First-principles data

Formula; Symmetry; Theory; Unscreened free-carrier plasma energy ħω_p [eV]; Lowest principal unscreened plasma frequency [eV]; Energy of the lowest plasmon mode [eV]; α_s (opaque sample) [%]; T_lum (film thickness 10 nm) [%]; Width of the photon-energy range with hyperbolic dispersion [eV]
hexagonal Mg₃Ru₂PdSn₃; P6̄2m; DFT-r2SCAN; 3.58; 3.27; 16.25; 46; 34; 0.00